First-principles data

hybrid DFT (HSE06) predicts that Sc4Zn3AgSn4 (Imm2) has a volume of 20.3 Å³ per atom. DFT (PBEsol) predicts that monoclinic GaSe$_2$Y (Pm) has a hole mass (harmonic mean over directions) of 0.106 m_e. DFT (PBEsol) gives tetragonal AuNiPt$_8$ (P4/m) an energy of mixing from Pt4Au and Pt4Ni in the I4/m structure of 1.680 meV/atom, a Poisson's ratio (Hill average) of 0.385, a longitudinal speed of sound in a polycrystal of 4.157 km/s, a transverse speed of sound in a polycrystal of 1.798 km/s and an elastic Debye temperature of 246.2 K. DFT (r2SCAN) gives cubic OVZr$_3$ (Pm$\bar{3}$m) a lowest optical phonon at the zone centre (negative if imaginary) of 154.4 cm⁻¹.